Calculated properties

OFR2 run on CuV₂ (space group P2₁/m) finished: enthalpy of formation = 0.0 eV atom⁻¹
HSE06 run on AlCOY (space group R-3m) finished: enthalpy of formation = -1.8 eV atom⁻¹
r2SCAN run on AlCuHg₂Te₄ (space group Pmn2₁) finished: enthalpy of formation = -0.3 eV atom⁻¹
r2SCAN run on B₂DyRu (space group Pnma) finished: enthalpy of formation = -0.7 eV atom⁻¹
r2SCAN run on BeTe₂Zn (space group P-4m2) finished: enthalpy of formation = -0.5 eV atom⁻¹
r2SCAN+rVV10 run on Ag₂AlInSe₄ (space group I-4) finished: enthalpy of formation = -0.6 eV atom⁻¹
r2SCAN run on Ge₂W (space group I4/mmm) finished: enthalpy of formation = 0.1 eV atom⁻¹
PBEsol run on Ba₂Pd (space group Pnma) finished: enthalpy of formation = -0.3 eV atom⁻¹
PBE0 run on Cd₂K₂O₇Si₂ (space group P-31m) finished: enthalpy of formation = -2.1 eV atom⁻¹
r2SCAN+rVV10 run on CO₅Ti₄ (space group C2/m) finished: enthalpy of formation = -2.8 eV atom⁻¹
r2SCAN run on rutile F₂Fe (space group P4₂/mnm) finished: enthalpy of formation = -2.4 eV atom⁻¹ [lab value: formation enthalpy = -703 kJ/mol (298 K)]
HSE06 run on HgSnS (space group P21/m) finished: enthalpy of formation = -0.2 eV atom⁻¹